First-principles data

Task: estimate the r²SCAN+U (on a learned potential's structures, which DFT didn't relax again where its forces were small, with any size correction from that potential's own relaxations) result for SrCrF4 (space group I4/mcm, No. 140) (ion: F, by: vacancy, directions: 1).
Answer: migration energy for vacancy-mediated F diffusion along the most favorable pathway 0.392 eV